Computed values

crystal	symmetry	system	method	remark	result
ScSrP	P4/nmm	(100) face, 10.4 Å slab	HSE03	-	density of states within about 0.2 eV of the Fermi level 0.641 states/eV per atom
Sn5Ge4Si3	Pm	neutral vacancy on the Ge sublattice (V_Ge) (next to 2 Si and 2 Sn), 24-atom supercell, elemental reference states	DFT-PBEsol	doubtful	formation energy 1.10 eV